Within HSE06, the Sn2ZnY(1 0 0) surface (P4/nmm) (thickness t = 8.6 Å) is found to have a theoretical electronic band gap of 0.0 eV.